DFT results

HSE06-D3(BJ) on r2SCAN+rVV10 geometries run on bilayer of α-In2Se3 (fourfold side down) on α-In2Se3 (fourfold side up) in AcBbA AbBcA stacking, at +2% biaxial strain, sites lettered from the bottom, anions in capitals (remark: not checked against measurements; a layer's own planes slip at some shifts, so it may keep its form only by symmetry; sensitive to the layer spacing, which this method didn't relax) finished: energy relative to AcBbA BcCaB stacking = 157.95 meV per unit cell